DFT results

Within HSE06, an Y2AuCuSi2(11-20) slab (space group P-6m2) (4.2 Å thick film) (remark: doubtful: this k-mesh is coarse for a metal) is found to have an electron affinity of 3.47 eV.

Within PBEsol+D3(BJ), a film, in (110) orientation, of calcium stannate (CaSnO3) (thickness ≈ 12 Å, indices referred to the ordered cell, Pb substituted for the outermost Ca) is found to have an electron affinity of 3.84 eV.

Within mTASK, a two-dimensional structure of tetragonal bismuth oxybromide (space group P4/nmm) (2-layer) is found to have an electron affinity of 3.89 eV.

Within HSEsol, the (100) surface of Bi2Se3 (space group P21/m) (14.4 Å film) is found to have an electron affinity of 4.54 eV.

a SrGeF(11-20) slab (space group R-3m) (8.1 Å thick film) was studied in MS0, where its electron affinity equals 2.76 eV.

Within PBEsol, a two-dimensional structure of YFBr2 is found to have an electron affinity of 3.72 eV.

a HgZnS2(010) slab (space group Pmc2_1) (20.7 Å thick film) was studied in r²SCAN+D3(BJ)-ATM, where its electron affinity equals 4.66 eV.

The (10-10) surface of BaIrO3 (space group P63mc) (9.9 Å film) was studied in HISS (remark: doubtful), where its electron affinity equals 3.98 eV.

Within HSE06+D3, a two-dimensional structure of H3OBr (space group R3m) (1-layer slab) (remark: doubtful) is found to have an electron affinity of 2.13 eV.

A two-dimensional structure of La2SeF2Cl2 (space group R-3m) (2-layer) was studied in rev-vdW-DF2, where its electron affinity equals 4.17 eV.

a TiTaO4(010) slab (space group P2_1/c) (9.4 Å thick film) was studied in HSE06, where its electron affinity equals 3.96 eV.

a fluorite calcium fluoride(311) slab (11.4 Å thick film) was studied in r²SCAN+D4, where its electron affinity equals 1.08 eV.

A two-dimensional structure of SrGe2P2 (space group R-3m) (1-layer slab) was studied in HSE06, where its electron affinity equals 3.76 eV.

a LiBiF4(001) slab (space group I4_1/a) (11.2 Å thick film) was studied in HSE06, where its electron affinity equals 2.81 eV.

A two-dimensional structure of HfSnSSe3 was studied in PBEsol, where its electron affinity equals 5.42 eV.

Within WC, a substitutional tellurium impurity at the sulfur site (site 1 of 3) in a sheet of Pt2S3Se (x_Te = 16.7%) (remark: doubtful) is found to have an electron affinity of 4.19 eV.